Calculated properties

| Crystal | Space group | Theory | Shear modulus μ [GPa] | Young's modulus [GPa] |
|---|---|---|---|---|
| Pd7Te3 | C2/m | r²SCAN | 24 | 66 |